Calculated properties

| formula | symmetry | method | result |
|---|---|---|---|
| Sc3BrCl7 | Cm | r²SCAN+rVV10 | exfoliation energy 11.5 meV Å⁻²; exfoliation energy E$_{exf}$ 49 meV atom⁻¹; exfoliation energy relative to a lower-energy bulk stacking 11.9 meV Å⁻²; monolayer density of states at the Fermi level 0.42 per eV per atom |
| SeTa$_{2}$Te$_{2}$ | C2/m, no. 12 | r²SCAN+rVV10 | exfoliation energy 23.7 meV Å⁻²; exfoliation energy E$_{exf}$ 83 meV atom⁻¹; single-layer work function Φ 4.69 eV; monolayer thickness excluding van der Waals radii 5.17 Å; relaxation strain of the exfoliated layer 0.0 % |
| C$_{2}$H$_{5}$ClN$_{6}$PbS | P2$_{1}$/c, no. 14 | r²SCAN+rVV10 | exfoliation energy 31.5 meV Å⁻²; exfoliation energy E$_{exf}$ 42 meV atom⁻¹; single-layer ionisation potential 4.89 eV; monolayer EA 1.40 eV |
| InS$_{3}$Sc | Cmc2$_{1}$, no. 36 | r²SCAN+rVV10 | exfoliation energy 17.8 meV Å⁻²; exfoliation energy E$_{exf}$ 44 meV atom⁻¹; single-layer ionisation potential 6.89 eV; monolayer EA 4.52 eV |
| FePtTe4 | P2/m | r²SCAN+rVV10 | exfoliation energy 30.5 meV Å⁻²; exfoliation energy E$_{exf}$ 137 meV atom⁻¹; monolayer density of states at the Fermi level 0.29 per eV per atom; monolayer band overlap 0.43 eV; single-layer work function Φ 4.83 eV |
| ClHSSr | C2/m, no. 12 | r²SCAN+rVV10 | exfoliation energy 9.6 meV Å⁻²; exfoliation energy E$_{exf}$ 43 meV atom⁻¹; interlayer binding energy without relaxation of the isolated layer 11.6 meV Å⁻²; exfoliation energy relative to a lower-energy bulk stacking 10.3 meV Å⁻²; single-layer ionisation potential 6.24 eV |
| Y8C3O | R-3m | r²SCAN+rVV10 | exfoliation energy 121.5 meV Å⁻²; exfoliation energy E$_{exf}$ 447 meV atom⁻¹; monolayer density of states at the Fermi level 0.72 per eV per atom; single-layer work function Φ 3.71 eV; net magnetic moment of the monolayer 1.74 μB per formula unit |
| VP5O15 | P21/m | r²SCAN+rVV10 | exfoliation energy 17.2 meV Å⁻²; exfoliation energy E$_{exf}$ 28 meV atom⁻¹; single-layer ionisation potential 8.58 eV; monolayer EA 8.35 eV |
| CoNiTe$_{2}$ | Ibam, no. 72 | r²SCAN+rVV10 | exfoliation energy 30.2 meV Å⁻²; exfoliation energy E$_{exf}$ 105 meV atom⁻¹; monolayer density of states at the Fermi level 0.61 per eV per atom; single-layer work function Φ 4.65 eV; net magnetic moment of the monolayer 2.59 μB per formula unit |
| Zr2GeAsTe2 | P-4m2 | r²SCAN+rVV10 | exfoliation energy 25.6 meV Å⁻²; exfoliation energy E$_{exf}$ 61 meV atom⁻¹; monolayer density of states at the Fermi level 0.26 per eV per atom; single-layer work function Φ 4.60 eV; monolayer thickness excluding van der Waals radii 6.91 Å |
| BrIrSe | P3m1, no. 156 | r²SCAN+rVV10 | exfoliation energy 18.5 meV Å⁻²; exfoliation energy E$_{exf}$ 70 meV atom⁻¹; vacuum level shift ΔE$_{vac}$ across the layer 0.25 eV |
| Cu$_{2}$Li$_{2}$PaTe$_{4}$ | C2/m, no. 12 | r²SCAN+rVV10 | exfoliation energy 17.1 meV Å⁻²; exfoliation energy E$_{exf}$ 60 meV atom⁻¹; exfoliation energy relative to a lower-energy bulk stacking 28.4 meV Å⁻² |